First-principles data

DFT-r2SCAN gives interstitial H at the Σ3 (111)[1-10] symmetric tilt grain boundary in diamond-cubic Si (most stable interstitial site, charge 0, one solute atom per 1.16 nm²) (remark: not checked against measurements) a segregation energy from interstitial solution in bulk silicon (negative when the solute is bound) of -0.04 eV.